[r2SCAN] Ta3B4 [Immm], P replacing B (9-fold site), 1 in 20: electronic density of states near the Fermi level (within about 0.4 eV) = 0.282 states/eV per atom